DFT results

ωB97M-V//ωB97X-D3(BJ) run on the gas-phase dissociation WO(NH2)⁺ → WO + NH2⁺ (remark: not checked against measurements; a ground state's spin is unsure) finished: 0 K dissociation energy = 7.25 eV